Computed values

According to harmonic transition-state theory on RPBE//rev-vdW-DF2, decomposition of adsorbed CCHCC to adsorbed CHC and adsorbed C2 on the Mo(110) surface has a log10 of the rate constant of the forward reaction in s⁻¹ at 200 °C of 9.2, a log10 of the rate constant of the forward reaction in s⁻¹ at 300 °C of 9.8, a log10 of the rate constant of the forward reaction in s⁻¹ at 400 °C of 10.3 and a common logarithm of the rate constant of the back reaction in s⁻¹ per site, at 300 °C and unit coverages of 0.9.
According to harmonic transition-state theory on optB88-vdW//rev-vdW-DF2, the elementary step *Zn(C2H5)2F + *RuOF3 → *RuO(C2H5)F3 + *Zn(C2H5)F on the Ru(0001) surface (remark: the same calculation in rev-vdW-DF2 missed its lab check on barriers; further bonds break past the saddle) has a log10 of the forward rate constant in s⁻¹ at 200 °C, per site at unit coverages of 6.0, a log10 of the forward rate constant in s⁻¹ at 300 °C, per site at unit coverages of 7.1, a log10 of the forward rate constant in s⁻¹ at 400 °C, per site at unit coverages of 8.0 and a common logarithm of the rate constant of the back reaction in s⁻¹ per site, at 300 °C and unit coverages of 3.3.
At the harmonic transition-state theory on optB88-vdW//rev-vdW-DF2 level, the reaction Rh(acac)(cod)* → Rh(CH3C(O)CHC(CH2)O)(cod)* + H* on Rh(111) precovered with 10.2 Si per nm² (1.57 nm² cell, acac: acetylacetonate, cod: 1,5-cyclooctadiene) (remark: the same calculation in rev-vdW-DF2 missed its lab check on clean surfaces' barriers; a bond is so stretched that an adsorbate may be little more than its pieces; an adsorbed state may be short-lived; the barrier may be far too high, as the path may not begin at the reactant's lowest pose; only an estimate, as no saddle converged; may be too fast, as any rise to the separated fragments isn't counted) shows a log10 of the rate constant of the forward reaction in s⁻¹ at 200 °C of -1.9, a log10 of the rate constant of the forward reaction in s⁻¹ at 300 °C of 0.6 and a log10 of the rate constant of the forward reaction in s⁻¹ at 400 °C of 2.3.